* one additional H atom incorporated in an amorphous W₄N matrix, mean over cells: r2SCAN (remark: not checked against measurements; a learned potential made the glass) ZPE correction to Es at the most stable site from H₂ gas 0.07 eV, zero-point correction to the activation energy of permeation from H₂ gas 0.08 eV, ZPE correction to the diffusion activation energy 0.02 eV